First-principles data

MgPt7 (space group Fm-3m), (111) surface by DFT-r2SCAN -> surface energy 1.63 J/m2
KPb4S5 (space group C2/m), (201) surface by r2SCAN+rVV10 -> work function 4.62 eV
NbAsO5 (11-2) surface (space group No. 15) by r2SCAN+rVV10 -> surface energy 1.07 J/m2
Ba2Cu7(AsO4)6 (space group No. 2) by r2SCAN+U with independent particles and r2SCAN+U's gap, at long wavelengths -> long-wave birefringence by independent particles 0.096, long-wave refractive index by independent particles 1.98
Cd2GeSiAs4 (space group I-4) by DFT-HSE06 -> calculated least direct gap 0.93 eV, calculated band gap with spin-orbit coupling 0.87 eV
MgNi4O8 (space group No. 166), gap: own, wavelength: 589, thickness: 500 by r2SCAN+U -> calculated height of the onset of absorption above the band gap 0.75 eV, calculated Kane energy of the transition across the least direct gap 0.00 eV, refractive index at 589 nm 3.66, birefringence at 589 nm 0.996
LaNiCl (space group P-3m1) by r2SCAN+rVV10 -> density 5.22 g/cm³, energy above competing phases 46 meV/atom, cohesive energy 4.88 eV/atom
Hf2TaB6 (10-10) surface (space group No. 191) by DFT-r2SCAN -> work function 4.54 eV
AgCd2GaTe4 (space group No. 8) by DFT-HSE06 -> complexity factor of the electrons in HSE06 0.8, electron mass in HSE06, in the lightest direction 0.09 mₑ, electron mass in HSE06, in the heaviest direction 0.17 mₑ, least vertical distance from the electrons' band to the next, near its edge, in HSE06 1.28 eV, assured complexity factor of the electrons in HSE06 0.8, assured density-of-states mass of the electrons in HSE06 0.09 mₑ
Zn4TeS3 (110) surface (space group No. 215) by DFT-r2SCAN -> surface energy 0.39 J/m2
KBa4Sb3O (space group No. 140) by DFT-r2SCAN -> density 4.87 g/cm³, energy above competing phases -45 meV/atom, cohesive energy 3.73 eV/atom
Th3Ru2Al4 (space group No. 189) by DFT-r2SCAN -> magnetic moment 0.00 μB/atom
MnTiO3 (space group R3c) by HSE06, on the structure from r2SCAN+U, of the electrons alone, at long wavelengths -> birefringence 0.151, refractive index 2.279 [experiment: MnTiO3 (pyrophanite): refractive index 2.48 (at 589 nm, single listed index); MnTiO3 (pyrophanite, R-3): size of the birefringence 0.27 (at 589 nm)]
PrGeO (space group No. 166) by DFT-HSE06 (remark: 4f levels left out) -> calculated least direct gap 1.36 eV, calculated band gap with spin-orbit coupling 0.99 eV
Rb2Cd2Si2O7 (space group No. 162) by r2SCAN+rVV10 -> shear modulus 51 GPa, Young's modulus 135 GPa
AuZnGa (space group No. 216) by the Boltzmann equation for a metal (r2SCAN, scaled by Ziman's formula, with PBEsol's spin-orbit correction) -> phonon-limited resistivity at 77 K by Ziman's formula in r2SCAN, with any correction for spin-orbit coupling 2.05 μΩ cm
SnSe3 (space group P21/m), (10-2) surface by r2SCAN+rVV10 -> surface energy 0.29 J/m2
SnGeS3 (space group No. 14) by AMSET (on r2SCAN's bands) -> mobility of electrons in the photodiode 8.1 cm²/(V s), mobility of holes in the photodiode 13.8 cm²/(V s)
Ca6Zn2In (space group No. 71) by r2SCAN+rVV10, from the optical spectrum -> plasma energy of the free electrons 2.45 eV
Ag2SiO3 (space group No. 19) by DFT-r2SCAN -> shear modulus 19 GPa, Young's modulus 55 GPa
Ho5Tl2Sb2 (space group No. 64) by DFT-PBEsol -> volume 27.0 Å³/atom
TmCo3Be2 (space group No. 191) by DFT-r2SCAN -> shear modulus 67 GPa, Young's modulus 173 GPa
SrZn2Al4 (space group No. 65) by r2SCAN+rVV10 -> formation energy -0.20 eV/atom
SrAu2O4 (space group No. 88) by DFT-r2SCAN -> lattice thermal conductivity in its best direction at 300 K by the Boltzmann equation in r2SCAN 16.84 W/(m K)
Cd5Te4S (space group No. 156) by DFT-r2SCAN -> electronic permittivity by r2SCAN 7.09
Hg8In (space group No. 139) by vdW-DF-cx -> density 12.93 g/cm³, energy above competing phases 0 meV/atom, states at Fermi level 0.26 per eV per atom
La3BiTe2 (space group Cmmm) by DFT-r2SCAN -> magnetic moment 0.00 μB/atom
Re3Fe13 (space group No. 38) by DFT-r2SCAN -> bulk modulus 218 GPa
Zr5Se8 (space group Cm) by r2SCAN+rVV10 -> bulk modulus 50 GPa
Ni3InSn2 (space group P6/mmm) by the Boltzmann equation for a metal (r2SCAN, scaled by Ziman's formula, with PBEsol's spin-orbit correction) -> phonon-limited resistivity at 77 K by Ziman's formula in r2SCAN, with any correction for spin-orbit coupling 1.36 μΩ cm
NdCoRuSi2 (space group I-4m2) by DFT-r2SCAN -> resistivity at 300 K of a square wire 8 nm wide in r2SCAN, with any correction for spin-orbit coupling 16.0 μΩ cm, Drude lifetime of the electrons at 300 K in r2SCAN, with any correction for spin-orbit coupling 16.6 fs, phonon-limited resistivity at 77 K by Ziman's formula in r2SCAN, with any correction for spin-orbit coupling 1.95 μΩ cm, plasma energy in r2SCAN, with any correction for spin-orbit coupling 4.49 eV, rise of the phonon-limited resistivity with temperature at 300 K in r2SCAN, with any correction for spin-orbit coupling 0.383 % per K, ratio of the highest to the lowest resistivity by direction 2.59
Hf2ZnN (space group No. 194) by DFT-PBEsol -> resistivity at 300 K of a square wire 8 nm wide 47.3 μΩ cm